DFT results

r2SCAN gives Zn_Ga in GaSi3C3N (Pm) (on 1 of 4 sublattice sites) a net spin magnetic moment per cell of 0.998 μ_B and a maximum site-projected spin moment of 0.256 μ_B.
LDA gives Te_I in trigonal SbI3 (on 1 of 24 sublattice sites) a net spin magnetic moment per cell of 1 μ_B and a maximum site-projected spin moment of 0.583 μ_B.